Task: estimate the GGA-PBEsol result for manganese diffusing along a symmetric Σ3 (111)[1-10] tilt grain boundary in BCC molybdenum (remark: the same calculation in r2SCAN missed its lab check).
Answer: migration barrier of the pair of substitutional Mn and a vacancy on Mo sites (along [1-10]) 1.98 eV, migration barrier of the pair of substitutional Mn and a vacancy on Mo sites (along [11-2]) 1.99 eV, migration barrier of the Mn interstitial or interstitialcy (along [1-10]) 2.38 eV and migration barrier of the Mn interstitial or interstitialcy (along [11-2]) 2.38 eV